First-principles data

ScZrRuIn in P4mm by r²SCAN => ΔEf -0.61 eV/atom
Ta3NbNi2Si4 in Cm by BEEF-vdW => ΔEf -0.66 eV/atom
Sn2BiSbTe5 in Cm by rSCAN (remark: doubtful: it includes the strain energy of another functional's geometry) => ΔEf -0.19 eV/atom
Mg4LaIr2 in P42/mnm by PBEsol => ΔEf -0.36 eV/atom
Ag3Al5 in Cm by PET-OMat-S (machine-learned potential) => ΔEf -0.05 eV/atom
BeCdSi2P4 in Ama2 by PBEsol => ΔEf -0.16 eV/atom
NaGaO2 in Pna21 by r²SCAN => ΔEf -2.06 eV/atom
majindeite (Mg2Mo3O8) by HSE06 (remark: doubtful: it includes the strain energy of another functional's geometry) => ΔEf -2.25 eV/atom
Ag2TlAlS4 in I-4 by r2SCAN+D3(BJ) (remark: doubtful: it includes the strain energy of another functional's geometry) => ΔEf -0.59 eV/atom
Hg2Zn3Se3Te2 in Cm by PBEsol => ΔEf -0.38 eV/atom
Al2BP2As in P3m1 by HSE06 (remark: doubtful: it includes the strain energy of another functional's geometry) => ΔEf -0.39 eV/atom
SbNbSe4 in C2/m, freestanding sheet, number of layers: 1 by LDA (remark: doubtful: it includes the strain energy of another functional's geometry) => ΔEf -0.41 eV/atom
FeCo2Ni in P3m1 by r²SCAN => ΔEf 0.02 eV/atom
ZrRhAl5 in P4/mmm by WC => ΔEf -0.64 eV/atom
Ti2Co3NiSi3Ge in P1 by r2SCAN+rVV10 => ΔEf -0.50 eV/atom
MgHgZnS3 in Imm2 by PBEsol => ΔEf -0.81 eV/atom
Zr3RhN in Cmcm by HSE06 (remark: doubtful: it includes the strain energy of another functional's geometry) => ΔEf -1.23 eV/atom
In2Ga4Te3Se3 in Cm, freestanding sheet, number of layers: 1 by r2SCAN+D3(BJ) => ΔEf -0.45 eV/atom
RbLiCdS2 in C2/m by PET-OMAD-S (machine-learned potential) => ΔEf -1.05 eV/atom
Cu2CrS4 in P-42m by LDA (remark: doubtful: it includes the strain energy of another functional's geometry) => ΔEf -0.42 eV/atom
Zr4PtGa in P4/mcc by OFR2 (remark: doubtful: it includes the strain energy of another functional's geometry) => ΔEf -0.63 eV/atom
ordered Cd0.5Hg0.5Te in P3m1 by r²SCAN => ΔEf -0.37 eV/atom
CoNi3Cu2 in Pmn21 by r²SCAN => ΔEf 0.07 eV/atom
Rh4PtAl5 in P4/mmm by PET-OMat-S (machine-learned potential) => ΔEf -1.05 eV/atom
thallium monochloride in Fm-3m by TM => ΔEf -1.01 eV/atom [expt.: TlCl (Pm-3m): formation enthalpy = -204.1 kJ/mol, or -1.058 eV/atom (298 K)]
SrEu3Mg4Bi8 in Amm2 by HSE06 => ΔEf -0.70 eV/atom
Hf2ZrMo3N6 in P-62m by N12 (remark: doubtful: it includes the strain energy of another functional's geometry) => ΔEf -0.85 eV/atom
BaSrPtSi in R3m by HSE06 (remark: doubtful: it includes the strain energy of another functional's geometry) => ΔEf -0.75 eV/atom
NbW4Mo in C2/m by LDA (remark: doubtful: it includes the strain energy of another functional's geometry) => ΔEf -0.04 eV/atom
Hf3Co2Ga4 in P-6 by SevenNet-0 (machine-learned potential) (remark: doubtful: it relaxed to a cell whose proportions differ from the given one's by over 8%) => ΔEf -0.54 eV/atom
lanthanum scandium oxide in P21/m by r2SCAN+rVV10 => ΔEf -3.78 eV/atom
ordered InP0.5As0.5 in Pca21 by AM05 (remark: doubtful: it includes the strain energy of another functional's geometry) => ΔEf -0.11 eV/atom